When a 0°-aligned MoS2 bilayer undergoing interlayer slip from AbA-BcB to AbA-CaC stacking (+2% in-plane biaxial strain, sites labeled bottom to top, uppercase for anions and lowercase for cations) is calculated with r2SCAN+rVV10 (remark: not checked against measurements), the lattice const. (fixed to the 1L value at this strain) is 3.235 Å, the electrostatic potential step change (top − bottom, in vacuum) is 120.5 mV, the switchable 2D polarisation (half the magnitude of the change in vertical dipole per unit area) is 0.533 pC/m, the interlayer binding energy per unit area is 21.02 meV Å⁻², the sliding energy barrier is 15.70 meV per unit cell and the interlayer sliding barrier per unit area is 1.732 meV Å⁻².
When TiBr4 adsorbed on bare C54-TiSi2(001) (coverage 0.64 per nm², intact) is calculated with r2SCAN+rVV10 (remark: partly dissociated, with a bond stretched by over 18%; the thin slab distorts; the surface is metastable, as it has a lower form), the slab deformation energy is 0.49 eV, the adsorbate strain energy (distortion/interaction analysis) is 4.21 eV, the interaction energy of the strained adsorbate and surface in the distortion/interaction analysis is -9.50 eV, the nonlocal dispersion contribution to the adsorption energy is -0.70 eV, the ΔZPVE upon adsorption is 0.00 eV and the highest harmonic wavenumber of the adsorbate is 432 cm⁻¹.
We ran HSE06+rVV10 on r2SCAN+rVV10 geometries on one Mo adatom on freestanding monolayer h-BN with a ring vacancy of six atoms (initial adsorption site, periodic layer of 66 atoms per supercell) and found that its HOMO level, with the atom-side vacuum level as zero is -5.63 eV and its bottom empty electronic level, measured from the vacuum level on the side where the atom sits is -3.62 eV.
When the reaction O-H* + Si3H8 → O-SiH2(SiH3)* + SiH4 on methylated amorphous SiO2 as a model for SiOCH, with 2.8 Si–CH3 nm⁻² and 1.4 OH nm⁻² (1.45 nm² supercell) is calculated with r2SCAN+rVV10 (remark: this method missed its lab check on barriers; one patch of a glass that a learned potential made; the slab may have a lower form), the transition-state energy relative to the adsorbed state is 1.77 eV and the ETS relative to the separated reactants is 1.29 eV.